DFT results

SnK2SbCl (P3m1, no. 156), temperature: 300, bands: hse06, carriers: electrons, doping: 19 | strained cells' stresses (r2SCAN+rVV10) | AMSET input longitudinal modulus 44 GPa
Sr3SnI2 (Fddd) | strained cells' stresses (r2SCAN+rVV10) | AMSET input longitudinal modulus 38 GPa
RhIrS3 (R-3), temperature: 600, bands: hse06, carriers: holes, doping: 19 | strained cells' stresses (r2SCAN+rVV10) | AMSET input longitudinal modulus 290 GPa
HfCuTlS3 (P2_1/m, no. 11), temperature: 900, bands: hse06, carriers: electrons, doping: 19 | strained cells' stresses (r2SCAN) | AMSET input longitudinal modulus 78 GPa
CdNaSb (Pnma, no. 62), temperature: 900, bands: hse06, carriers: holes, doping: 19 | strained cells' stresses (r2SCAN) | AMSET input longitudinal modulus 58 GPa
SnGeTe2 (R3m), temperature: 600, bands: hse06, carriers: electrons, doping: 19 | strained cells' stresses (r2SCAN) | AMSET input longitudinal modulus 35 GPa
ZnMgAsI (P-3m1, no. 164), temperature: 900, bands: hse06, carriers: electrons, doping: 19 | strained cells' stresses (r2SCAN) | AMSET input longitudinal modulus 41 GPa
Ga12CdCs4Sb6P4 (Cm, no. 8) | strained cells' stresses (r2SCAN) | AMSET input longitudinal modulus 103 GPa
zinc-blende gallium antimonide, temperature: 600, bands: hse06, carriers: electrons, doping: 19 | strained cells' stresses (r2SCAN) | AMSET input longitudinal modulus 100 GPa
Ga6LiSi (Cmce, no. 64), temperature: 900, bands: hse06, carriers: holes, doping: 19 | strained cells' stresses (r2SCAN+rVV10) | AMSET input longitudinal modulus 112 GPa
CdSb2 (I4_122, no. 98), temperature: 300, carriers: holes, doping: 19 | strained cells' stresses (r2SCAN+rVV10) | AMSET input longitudinal modulus 57 GPa
HgAg2SiTe4 (I-4, no. 82), temperature: 600, bands: hse06, carriers: electrons, doping: 19 | strained cells' stresses (r2SCAN) | AMSET input longitudinal modulus 63 GPa